[DD-r2SCAN + one-dimensional multiphonon theory with HSE06 coupling] rutile germanium oxide in P4_2/mnm, Al incorporated on the Ge sublattice, N↑ − N↓ equivalent to 1 μB at q = 0 and 0 μB at q = -1 (remark: the carrier changes its orbital on the way; from an extrapolated curve; near or past the s-wave limit, so it only shows fast capture; such values missed their lab check badly, and real capture can be far faster): hole-capture cross section of the -1 charge state at 300 K, direct multiphonon process = 1.2e-12 cm²
[HSE06 + one-dimensional multiphonon theory] α-aluminium oxide, O vacancy adjacent to Ga incorporated on the Al sublattice, spin state with total moment 0 μB for defect charge +2 and 1 μB for defect charge +1, metastable form of the defect at charge +1 (remark: one charge is never the lowest (negative U); such values missed their lab check badly, and real capture can be far faster): hole-capture cross section of the +1 charge state at 300 K, direct multiphonon process = 1e-24 cm², hole-capture cross section of the +1 charge state at 450 K, direct multiphonon process = 1.2e-23 cm², hole capture coefficient Cp at 300 K by direct multiphonon capture, initial charge state +1 = 8.3e-18 cm³/s
[DD-r2SCAN + one-dimensional multiphonon theory with HSE06 coupling] cubic C (carbon) in Fd-3m, substitutional Y, N↑ − N↓ equivalent to 1 μB at q = +2 and 0 μB at q = +1 (remark: may be a broken-symmetry spin state; the spin is unsure; the carrier changes its orbital on the way; from an extrapolated curve; depends on where the coupling is taken; such values missed their lab check badly, and real capture can be far faster): hole-capture cross section of the +1 charge state at 300 K, direct multiphonon process = 7.7e-18 cm²
[DD-r2SCAN + one-dimensional multiphonon theory with HSE06 coupling] ZnO (zinc(II) oxide), Zn vacancy adjacent to N incorporated on the O sublattice, spin state with total moment 2 μB for defect charge +1 and 1 μB for defect charge 0, metastable form of the defect at charge +1 (remark: one charge is never the lowest (negative U); from an extrapolated curve; such values missed their lab check badly, and real capture can be far faster): hole-capture cross section of the 0 charge state at 300 K, direct multiphonon process = 1.3e-19 cm²
[HISS + one-dimensional multiphonon theory with HSE06 coupling] 4H-silicon carbide, C self-interstitial adjacent to Mg incorporated on the Si sublattice, quasi-cubic (k) Si site, total magnetic moment 0 μB for q = +2 and 1 μB for q = +1, metastable configuration for q = +1 (remark: the same atoms are lower as another defect; such values missed their lab check badly, and real capture can be far faster): hole-capture cross section of the +1 charge state at 300 K, direct multiphonon process = 3.6e-19 cm²
[HISS + one-dimensional multiphonon theory with HSE06 coupling] monoclinic hafnium dioxide, O vacancy adjacent to C incorporated on the O sublattice, at O sites with 4 Hf neighbors (average 2.20 Å) and 3 Hf neighbors (average 2.08 Å), spin moment 0 μB in the 0 charge state and 1 μB in the -1 charge state (remark: other routes probably dominate; such values missed their lab check badly, and real capture can be far faster): direct non-radiative multiphonon capture cross-section for electrons at 300 K, defect initially in charge state 0 = 2.4e-16 cm²
[HSE06 + one-dimensional multiphonon theory] diamond cubic Si in Fd-3m, C on Si's site next to Sb on Si's site, net spin 0 μB at charge +1 and 1 μB at charge 0 (remark: the pair isn't bound at some charges; from an extrapolated curve; such values missed their lab check badly, and real capture can be far faster): hole-capture cross section of the 0 charge state at 300 K, direct multiphonon process = 8.3e-17 cm², hole-capture cross section of the 0 charge state at 150 K, direct multiphonon process = 1.4e-17 cm², hole-capture cross section of the 0 charge state at 450 K, direct multiphonon process = 1.7e-16 cm², hole capture coefficient Cp at 300 K by direct multiphonon capture, initial charge state 0 = 1.3e-09 cm³/s, activation energy of the hole capture cross section near 300 K for charge state 0 = 0.06 eV
[DD-r2SCAN + one-dimensional multiphonon theory with HSE06 coupling] AlN (aluminum nitride), nitrogen–aluminum divacancy, N↑ − N↓ equivalent to 0 μB at q = 0 and 1 μB at q = -1 (remark: a lower electronic state was found; depends on where the coupling is taken; such values missed their lab check badly, and real capture can be far faster): direct non-radiative multiphonon capture cross-section for electrons at 300 K, defect initially in charge state 0 = 3.9e-24 cm²
[HISS + one-dimensional multiphonon theory with HSE06 coupling] tetragonal strontium titanium oxide, Ti vacancy, N↑ − N↓ equivalent to 1 μB at q = -3 and 0 μB at q = -4 (remark: one charge is never the lowest (negative U); depends on the cell's size; may include a distortion of the host itself; from an extrapolated curve; other routes probably dominate; such values missed their lab check badly, and real capture can be far faster): hole-capture cross section of the -4 charge state at 300 K, direct multiphonon process = 5.8e-18 cm²
[HISS + one-dimensional multiphonon theory with HSE06 coupling] cubic yttrium(III) oxide, Bi incorporated on the Y sublattice, 6-coordinate Y site, mean Y–O bond length 2.28 Å, spin-only moments 0 μB (charge 0) and 1 μB (charge -1) (remark: one charge is never the lowest (negative U); such values missed their lab check badly, and real capture can be far faster): direct non-radiative multiphonon capture cross-section for electrons at 300 K, defect initially in charge state 0 = 4.8e-15 cm²
[DD-r2SCAN + one-dimensional multiphonon theory with HSE06 coupling] cubic boron nitride, B-on-N antisite defect, N↑ − N↓ equivalent to 2 μB at q = 0 and 1 μB at q = -1 (remark: the spin is unsure; from an extrapolated curve; other routes probably dominate; such values missed their lab check badly, and real capture can be far faster): hole-capture cross section of the -1 charge state at 300 K, direct multiphonon process = 1.7e-19 cm²
[HISS + one-dimensional multiphonon theory with HSE06 coupling] β-Ga2O3 in C2/m, Al on Ga's site next to a vacancy of O, on the Ga site with 6 O neighbours at a mean 2.00 Å and the O site with 3 Ga neighbours at a mean 1.87 Å, net spin 1 μB at charge +1 and 0 μB at charge 0, in a metastable form at charge +1 (remark: one charge is never the lowest (negative U); the pair isn't bound at some charges; from an extrapolated curve; such values missed their lab check badly, and real capture can be far faster): direct non-radiative multiphonon capture cross-section for electrons at 300 K, defect initially in charge state +1 = 5.5e-15 cm²
[DD-r2SCAN + one-dimensional multiphonon theory with HSE06 coupling] CdTe (cadmium telluride), Ru incorporated on the Cd sublattice, spin state with total moment 1 μB for defect charge +1 and 2 μB for defect charge 0, metastable form of the defect at charge 0 (remark: a lower electronic state was found; from an extrapolated curve; such values missed their lab check badly, and real capture can be far faster): hole-capture cross section of the 0 charge state at 300 K, direct multiphonon process = 7.3e-17 cm²
[DD-r2SCAN + one-dimensional multiphonon theory with HSE06 coupling] HfZrO4 (HZO) in Pc, interstitial H atom adjacent to Al incorporated on the Zr sublattice, spin state with total moment 1 μB for defect charge -1 and 0 μB for defect charge -2, metastable form of the defect at charge -1 (remark: one charge is never the lowest (negative U); the host also self-traps holes; depends on where the coupling is taken; such values missed their lab check badly, and real capture can be far faster): hole-capture cross section of the -2 charge state at 300 K, direct multiphonon process = 4.6e-15 cm²
[r2SCAN + one-dimensional multiphonon theory with HSE06 coupling] α-quartz silicon dioxide, O vacancy adjacent to F incorporated on the O sublattice, N↑ − N↓ equivalent to 0 μB at q = +1 and 1 μB at q = 0 (remark: one vibration describes it poorly; the carrier changes its orbital on the way; such values missed their lab check badly, and real capture can be far faster): hole-capture cross section of the 0 charge state at 300 K, direct multiphonon process = 9.8e-21 cm²
[HISS + one-dimensional multiphonon theory with HSE06 coupling] beta-silicon nitride in P6_3/m, N vacancy adjacent to C incorporated on the Si sublattice, on N bonded to 3 Si at 1.73 Å on average, magnetization 1 μB per cell at charge 0 and 0 μB per cell at charge -1, not the lowest-energy form at charge -1 (remark: depends on where the coupling is taken; such values missed their lab check badly, and real capture can be far faster): direct non-radiative multiphonon capture cross-section for electrons at 300 K, defect initially in charge state 0 = 3.4e-15 cm²
[DD-r2SCAN + one-dimensional multiphonon theory with HSE06 coupling] tetragonal rutile stannic oxide, Y incorporated on the Sn sublattice, N↑ − N↓ equivalent to 2 μB at q = +1 and 1 μB at q = 0 (remark: from an extrapolated curve; other routes probably dominate; such values missed their lab check badly, and real capture can be far faster): direct non-radiative multiphonon capture cross-section for electrons at 300 K, defect initially in charge state +1 = 2.9e-24 cm²
[DD-r2SCAN + one-dimensional multiphonon theory with HSE06 coupling] rutile titania, Hg incorporated on the Ti sublattice, N↑ − N↓ equivalent to 0 μB at q = +2 and 1 μB at q = +1 (remark: one charge is never the lowest (negative U); depends on the cell's size; other routes probably dominate; such values missed their lab check badly, and real capture can be far faster): direct non-radiative multiphonon capture cross-section for electrons at 300 K, defect initially in charge state +2 = 6.6e-20 cm²
[HISS + one-dimensional multiphonon theory with HSE06 coupling] hexagonal lanthanum(III) oxide, Cr incorporated on the La sublattice, N↑ − N↓ equivalent to 3 μB at q = 0 and 4 μB at q = -1 (remark: one vibration describes it poorly; the host also self-traps holes; from an extrapolated curve; other routes probably dominate; such values missed their lab check badly, and real capture can be far faster): hole-capture cross section of the -1 charge state at 300 K, direct multiphonon process = 7.7e-23 cm²
[HSE06 + one-dimensional multiphonon theory] sinoite (disilicon dinitride oxide), P incorporated on the Si sublattice, N↑ − N↓ equivalent to 1 μB at q = 0 and 0 μB at q = -1 (remark: one charge is never the lowest (negative U); it has rearranged away from the named sites; one vibration describes it poorly; such values missed their lab check badly, and real capture can be far faster): direct non-radiative multiphonon capture cross-section for electrons at 300 K, defect initially in charge state 0 = 7.2e-15 cm², direct non-radiative multiphonon capture cross-section for electrons at 150 K, defect initially in charge state 0 = 1.1e-14 cm², direct non-radiative multiphonon capture cross-section for electrons at 450 K, defect initially in charge state 0 = 5.8e-15 cm², Cn (300 K, direct multiphonon capture, defect charge q = 0 before capture) = 1.3e-07 cm³/s, Eσ for electron capture near 300 K, initial charge state q = 0 = -0.01 eV
[r2SCAN + one-dimensional multiphonon theory with HSE06 coupling] tetragonal HfSiO4 (hafnium orthosilicate) in I4_1/amd, B incorporated on the Si sublattice, N↑ − N↓ equivalent to 2 μB at q = +1 and 1 μB at q = 0 (remark: the same atoms are lower as another defect; one charge would lose its carrier to a band; from an extrapolated curve; such values missed their lab check badly, and real capture can be far faster): hole-capture cross section of the 0 charge state at 300 K, direct multiphonon process = 3.1e-18 cm²
[HSE06 + one-dimensional multiphonon theory] monoclinic zirconium oxide, Se incorporated on the O sublattice, on O bonded to 3 Zr at 2.09 Å on average, magnetization 0 μB per cell at charge +2 and 1 μB per cell at charge +1, not the lowest-energy form at charge +2 (remark: it has rearranged away from the named sites; one charge is never the lowest (negative U); the host also self-traps holes; depends on where the coupling is taken; such values missed their lab check badly, and real capture can be far faster): hole-capture cross section of the +1 charge state at 300 K, direct multiphonon process = 1.3e-18 cm², hole-capture cross section of the +1 charge state at 150 K, direct multiphonon process = 8e-20 cm², hole-capture cross section of the +1 charge state at 450 K, direct multiphonon process = 5.7e-18 cm², hole capture coefficient Cp at 300 K by direct multiphonon capture, initial charge state +1 = 8.1e-12 cm³/s, activation energy of the hole capture cross section near 300 K for charge state +1 = 0.10 eV
[HSE06 + one-dimensional multiphonon theory] Ge (germanium), substitutional N adjacent to substitutional C, N↑ − N↓ equivalent to 1 μB at q = -2 and 0 μB at q = -3 (remark: it has rearranged away from the named sites; one charge is never the lowest (negative U); depends on the cell's size; such values missed their lab check badly, and real capture can be far faster): direct non-radiative multiphonon capture cross-section for electrons at 300 K, defect initially in charge state -2 = 1.6e-16 cm², direct non-radiative multiphonon capture cross-section for electrons at 150 K, defect initially in charge state -2 = 6.8e-17 cm², direct non-radiative multiphonon capture cross-section for electrons at 450 K, defect initially in charge state -2 = 2e-16 cm², Cn (300 K, direct multiphonon capture, defect charge q = -2 before capture) = 4e-09 cm³/s, Eσ for electron capture near 300 K, initial charge state q = -2 = 0.02 eV
[HSE06 + one-dimensional multiphonon theory] GaAs (gallium(III) arsenide), interstitial H atom adjacent to O incorporated on the As sublattice, N↑ − N↓ equivalent to 0 μB at q = +2 and 1 μB at q = +1 (remark: one charge is never the lowest (negative U); one vibration describes it poorly; such values missed their lab check badly, and real capture can be far faster): hole-capture cross section of the +1 charge state at 300 K, direct multiphonon process = 1.9e-15 cm², hole-capture cross section of the +1 charge state at 150 K, direct multiphonon process = 1.5e-15 cm², hole-capture cross section of the +1 charge state at 450 K, direct multiphonon process = 1.8e-15 cm², hole capture coefficient Cp at 300 K by direct multiphonon capture, initial charge state +1 = 2.8e-08 cm³/s, activation energy of the hole capture cross section near 300 K for charge state +1 = 0.00 eV
[r2SCAN + one-dimensional multiphonon theory with HSE06 coupling] ZnSe (zinc(II) selenide), Se self-interstitial, N↑ − N↓ equivalent to 1 μB at q = +1 and 0 μB at q = 0 (remark: from an extrapolated curve; such values missed their lab check badly, and real capture can be far faster): hole-capture cross section of the 0 charge state at 300 K, direct multiphonon process = 2.8e-16 cm²
[r2SCAN + one-dimensional multiphonon theory with HSE06 coupling] cubic Cu2O (dicopper oxide) in Pn-3m, Cl incorporated on the O sublattice, spin state with total moment 1 μB for defect charge 0 and 0 μB for defect charge -1, metastable form of the defect at charge 0 (remark: it has rearranged away from the named sites; one charge is never the lowest (negative U); such values missed their lab check badly, and real capture can be far faster): direct non-radiative multiphonon capture cross-section for electrons at 300 K, defect initially in charge state 0 = 4.3e-19 cm²
[r2SCAN + one-dimensional multiphonon theory with HSE06 coupling] cubic zinc(II) sulfide, S vacancy, N↑ − N↓ equivalent to 0 μB at q = 0 and 1 μB at q = -1 (remark: other routes probably dominate; such values missed their lab check badly, and real capture can be far faster): direct non-radiative multiphonon capture cross-section for electrons at 300 K, defect initially in charge state 0 = 3.1e-19 cm²
[DD-r2SCAN + one-dimensional multiphonon theory with HSE06 coupling] bixbyite indium sesquioxide, Zn incorporated on the In sublattice, 6-coordinate In site, mean In–O bond length 2.19 Å, spin-only moments 2 μB (charge +1) and 1 μB (charge 0) (remark: the same atoms are lower as another defect; the carrier moves to other atoms on the way, and a lower barrier may exist; the host also self-traps holes; such values missed their lab check badly, and real capture can be far faster): hole-capture cross section of the 0 charge state at 300 K, direct multiphonon process = 1.6e-15 cm²
[r2SCAN + one-dimensional multiphonon theory with HSE06 coupling] GaN (gallium(III) nitride), Be incorporated on the Ga sublattice adjacent to B incorporated on the Ga sublattice, N↑ − N↓ equivalent to 1 μB at q = 0 and 0 μB at q = -1 (remark: the pair isn't bound at some charges; from an extrapolated curve; other routes probably dominate; such values missed their lab check badly, and real capture can be far faster): hole-capture cross section of the -1 charge state at 300 K, direct multiphonon process = 1.2e-15 cm²
[r2SCAN + one-dimensional multiphonon theory with HSE06 coupling] InGaZnO4 in P2/m, Ga on Zn's site next to interstitial O, with its cations ordered, net spin 1 μB at charge 0 and 0 μB at charge -1 (remark: one charge is never the lowest (negative U); depends on where the coupling is taken; such values missed their lab check badly, and real capture can be far faster): direct non-radiative multiphonon capture cross-section for electrons at 300 K, defect initially in charge state 0 = 4.3e-17 cm²
[HISS + one-dimensional multiphonon theory with HSE06 coupling] zircon (ZrSiO4), Zr vacancy, N↑ − N↓ equivalent to 1 μB at q = -1 and 0 μB at q = -2 (remark: one charge is never the lowest (negative U); from an extrapolated curve; near or past the s-wave limit, so it only shows fast capture; such values missed their lab check badly, and real capture can be far faster): hole-capture cross section of the -2 charge state at 300 K, direct multiphonon process = 6.7e-13 cm²
[HISS + one-dimensional multiphonon theory with HSE06 coupling] 2H-molybdenum(IV) sulfide, interstitial H atom, N↑ − N↓ equivalent to 0 μB at q = +1 and 1 μB at q = 0 (remark: one vibration describes it poorly; such values missed their lab check badly, and real capture can be far faster): hole-capture cross section of the 0 charge state at 300 K, direct multiphonon process = 6e-15 cm²